Simulation summary

AgCrS<sub>2</sub> in R3m, No. 160, magnetic ordering: ferromagnetic by DFT-PBEsol → formation energy per atom -0.47 eV/atom
S in P3<sub>2</sub>21, No. 154 by GW (G0W0@PBE) → calculated E<sub>gap</sub> 3.28 eV; vs observed: S (Fddd): band gap = 2.5 eV
SrTiO<sub>3</sub> in Imma, No. 74 by DFT-PBEsol → calculated direct gap E<sub>g</sub>,dir 1.961 eV; vs observed: SrTiO3 (cubic perovskite, Pm-3m): smallest direct gap = 3.75 eV
CuFe in P-6m2, No. 187 by EAM (force field) → bulk modulus B<sub>0</sub> 134 GPa
CoPtNi<sub>2</sub>Si<sub>4</sub> in P2<sub>1</sub>/m, No. 11, (001)-plane biaxial strain: +1.6% by DFT-PBE → a 5.325 angstrom, cell length b 3.435 angstrom, length of lattice vector c 11.49 angstrom, ρ<sub>calc</sub> 7.641 g/cc, mean distance to the closest neighbouring atom 2.324 angstrom, shortest Co–neighbor distance in the first coordination shell 2.309 angstrom
LuRe<sub>6</sub>Sn<sub>6</sub> in P6/mmm, No. 191, (0001) biaxial strain, ε<sub>∥</sub> = +2.4%, ε<sub>⊥</sub> = 0 by PET-OMAD-S (machine-learned potential) → energy relative to the unstrained structure 27.83 meV per atom, average in-plane normal stress (+ tensile, − compressive) 9.506 GPa
WMoSe<sub>2</sub>Te<sub>2</sub> in Cm, No. 8, uniaxial strain ε = +1.2% along [010] by rev-vdW-DF2 → directional harmonic mean hole mass ⟨1/m<sub>h</sub>*⟩⁻¹ 1.372 m₀, energy relative to the unstrained structure 1.375 meV per atom, uniaxial stress (+ tensile, − compressive) 1.627 GPa
ZnSnO<sub>2</sub> in P4mm, No. 99, pressure: 2 GPa by rev-vdW-DF2 → lowest optical-branch frequency at the BZ center (negative for an imaginary mode) 146.6 cm⁻¹